Simulation summary

| formula | functional | result |
|---|---|---|
| SiO2(0.4 nm)/HfO2(2.57 nm)/TiN structure having 2 Al and 1 Zr in its capping plane, 3 atom(s) missing from its oxygen plane and 4 missing from its contact plane | PBE | threshold voltage 0.533 V; log10 of the gate leakage -7.00 A/cm²; channel charge 2.68 10¹²/cm²; effective work function 4.73 eV; work of separation 7.10 J/m² |
| TiC electrode on a HfO2/SiO2 bilayer (1.8 nm/0.7 nm) with an oxygen plane containing 3 nitrogen and a contact plane containing 2 aluminum and 2 silicon | PBE | threshold voltage 0.746 V; log10 of the gate leakage -7.12 A/cm²; effective work function 4.95 eV; work of separation 6.18 J/m² |